* zinc-blende SiGe (110) surface, 5.9 Å film, hydrogen-capped: LDA γ (relative to bulk and molecular H2) 0.183 J/m2
* 4H-germanium (0001) surface, 20.0 Å film, hydrogen-capped: rev-vdW-DF2 (remark: doubtful: it includes the strain energy of another functional's geometry) γ (relative to bulk and molecular H2) 0.468 J/m2